SiO$_2$ (amorphous, surface OH: 4.1 nm⁻²), band of the rock of CH3 bonded to Si (the 2nd highest in wavenumber of 3 such; one mode per cell) at the reacting site after the step O-H* + SiMe3(NMe2) → O-SiMe2(NMe2)* + CH4, 1.5 nm² cell
functional: GGA-PBEsol
remark: not checked against measurements; one small patch, and a learned potential made the glass; the product may have lower forms
infrared intensity I$_⊥$ (per cell, field perpendicular to the surface plane): 13 km/mol

2×1-reconstructed (100) face of silicon with one hydrogen atom chemisorbed on every dimer atom, band of the skeletal bend at N bonded to two C and Si (mixed with the motion of the slab's own bonds; one mode per cell) at the reacting site after the step Si-H* + Hf(NEtMe)4 → Si-NEtMe* + HfH(NEtMe)3, 1.2 nm² cell
functional: r2SCAN+rVV10
remark: not checked against measurements; this method's intensities are noisy on Si and Ge, and weak ones by twofold or more; the product may have lower forms; less sure, as it couples to atoms that were held
infrared intensity I$_⊥$ (per cell, field perpendicular to the surface plane): 0.5 km/mol